| compound | space group | method | single-layer thickness (outermost atoms, center to center) [Å] | layer strain upon isolation from the bulk [%] | repeat distance per layer in the bulk [Å] | nearest atom-pair distance across the interlayer gap [Å] |
|---|---|---|---|---|---|---|
| ZrTe2 | P63mc | r2SCAN+rVV10 | 3.53 | 0.2 | 6.88 | 4.06 |